DFT results

formula & system & functional & length of the defect's N-N bond [Å] \\
\hline
Al1 N1 & nitrogen–germanium complex (N$_{i}$–Ge$_{Al}$), q = +1, point group Cs & HSE06 at r²SCAN's lattice & 1.341 \\
ferroelectric orthorhombic HfO$_{2}$ & nitrogen–nitrogen complex (N$_{O}$–N$_{O}$), defect charge +3, O_3c and O_4c sites, C1 point symmetry & HSE06 at r²SCAN's lattice & 1.163 \\